First-principles data

Sc4SnSe3 in Cmmm, on the lattice of Sc4GeSe3 by MVS -> density of states within about 0.2 eV of the Fermi energy 0.409 states/eV per atom
Ni1 Zn7 in Fm-3m, No. 225, (111) in-plane biaxial strain of -2.4% by PBEsol -> density of states within about 0.2 eV of the Fermi energy 0.277 states/eV per atom, strain energy Es 11.45 meV per atom, average in-plane stress (tensile positive) -5.494 GPa
Hf3 Se4 Te2 in C2/m, No. 12 by LDA -> density of states within about 0.2 eV of the Fermi energy 0.112 states/eV per atom
Cd2 Pd3 Sc1 in P4/mmm, No. 123, constrained to the Mg2ScPd3 lattice by LDA (VWN) -> density of states within about 0.2 eV of the Fermi energy 0.407 states/eV per atom
Bi1 Te1 in Fm-3m, No. 225 by rev-vdW-DF2 -> density of states within about 0.2 eV of the Fermi energy 0.800 states/eV per atom, elastic constant C11 112.2 GPa, elastic constant C12 18.64 GPa, elastic constant C44 -0.51 GPa
Mn1 Pt2 Sc1 in P4/mmm, No. 123, (001) in-plane biaxial strain of -2.4% by PBEsol -> density of states within about 0.2 eV of the Fermi energy 0.464 states/eV per atom, mean magnitude of the group velocity on the Fermi surface 4.222 10⁵ m/s, spin polarization around the Fermi energy -71.29 %, max. atomic spin moment ms 3.482 μB, μ_orb of the most magnetic element 0.043 μB, average in-plane stress (tensile positive) -6.447 GPa
Al4 N1 P2 Sb1 in Amm2, No. 38, sheared by +1.5% between the [010] and [001] axes by LAK -> density of states within about 0.2 eV of the Fermi energy 0.111 states/eV per atom
B11 TiAu by HSE12 -> density of states within about 0.2 eV of the Fermi energy 0.343 states/eV per atom, mean magnitude of the group velocity on the Fermi surface 6.628 10⁵ m/s